{"formula": "Ta2ScLaO8", "sg": "Cm", "xc": "HSEsol", "remark": "doubtful: it includes the strain energy of another functional's geometry", "excess enthalpy over a mechanical mixture of Cmc21 LaTaO4 and Cmc21 ScTaO4 [meV atom⁻¹]": 14.41}